[DFT (PBEsol)] clean Si(001)-(2×1) surface, band of the Si-O stretch of OH bonded to Si (mixed with the bend of OH bonded to Si; the lower in wavenumber of 2 such; one mode per cell) at the reacting site after the step H2O(g) → OH* + H* (at the two atoms of one dimer (bare Si and bare Si)), cell area 2.4 nm² (remark: the product may have lower forms): ω_harm = 777 cm^-1
[DFT (PBEsol)] amorphous SiO2 with a surface OH density of 4.1 nm⁻², band of the rock of CH3 bonded to Si (mixed with the motion of the slab's own bonds; antisymmetric Si-C stretch of CH3 bonded to Si; the 3rd highest in wavenumber of 3 such; one mode per cell) at the reacting site after the step O-H* + O-SiMe2(NMe2)* → (O)2SiMe2* + HNMe2 (earlier: SiMe2(NMe2)2 binds at O-H and loses NMe2 as HNMe2), cell area 1.5 nm² (remark: such values missed their lab check in r2SCAN+rVV10; one small patch, and a learned potential made the glass; the product may have lower forms; less sure, as it couples to atoms that were held): ω_harm = 666 cm^-1